Within PBE+D3(BJ), a two-dimensional structure of MnC2O6 in P2_1/c (1L) is found to have a largest spin moment on one atom of 2.892 μB.
A manganese dopant on a titanium site (Mn(Ti)) (next to 5 N) in NbTiCN in P-6m2 (doped with 16.7% manganese) was studied in DFT-HSE06, where its largest spin moment on one atom equals 3.526 μB.